{"formula": "pristine amorphous HfO₂ surface", "case": "top Hf atom (originally bonded to 5 O) carrying 3 tfac (the surface has 3 H on its O atoms; tfac = trifluoroacetylacetonate), 1.19 nm^2 surface supercell", "xc": "r2SCAN+rVV10", "remark": "a state may be metastable; crowded by its periodic images; one patch of a glass that a learned potential made", "Bader charge of the Hf atom [e]": 2.75, "Q_Bader(ligands, total) [e]": -2.23, "outward relaxation of the Hf atom [Å]": 2.36, "d_min(Hf–surface) [Å]": 1.97, "number of remaining Hf–surface bonds": 2}
{"formula": "HfF₄(100) slab", "case": "top Hf atom (originally bonded to 6 F) carrying 2 Me2amd (the surface has 2 F fewer; Me2amd = N,N'-dimethylacetamidinate), 1.52 nm^2 surface supercell", "xc": "r2SCAN+rVV10", "remark": "a state may be metastable", "Bader charge of the Hf atom [e]": 2.82, "Q_Bader(ligands, total) [e]": -1.00, "outward relaxation of the Hf atom [Å]": 0.01, "d_min(Hf–surface) [Å]": 2.06, "number of remaining Hf–surface bonds": 5}
{"formula": "cubic SrTiO3", "sg": "Pm-3m", "case": "Hf on Sr's site", "xc": "r²SCAN", "Q_Bader(Hf), q = +2 [e]": 2.68}
{"formula": "a-HfF₄", "case": "top Hf atom (originally bonded to 6 F) carrying 2 CO, 1.39 nm^2 surface supercell", "xc": "r2SCAN+rVV10", "remark": "a state may be metastable; one site of one small amorphous model", "Bader charge of the Hf atom [e]": 2.87, "Q_Bader(ligands, total) [e]": 0.10, "outward relaxation of the Hf atom [Å]": -0.06, "d_min(Hf–surface) [Å]": 2.11, "number of remaining Hf–surface bonds": 4}
{"formula": "β-Si3N4", "sg": "P63/m", "case": "Hf on Si's site", "xc": "r²SCAN", "Q_Bader(Hf), q = 0 [e]": 2.40, "Q_Bader(Hf), q = -1 [e]": 2.13, "Q_Bader(Hf), q = -2 [e]": 2.15, "Q_Bader(Hf), q = -4 [e]": 2.13}
{"formula": "cadmoselite (CdSe)", "case": "Hf(Cd) center", "xc": "r2SCAN+rVV10", "Q_Bader(Hf), q = +2 [e]": 2.06}
{"formula": "monoclinic Ga₂O₃", "case": "Hf(Ga) center, at the 4i position with 6 O nearest neighbours at 2.00 Å on average", "xc": "r²SCAN", "Q_Bader(Hf), q = +1 [e]": 2.74}
{"formula": "rutile TiO2", "sg": "P42/mnm", "case": "Hf on Ti's site", "xc": "r²SCAN", "Q_Bader(Hf), q = 0 [e]": 2.73}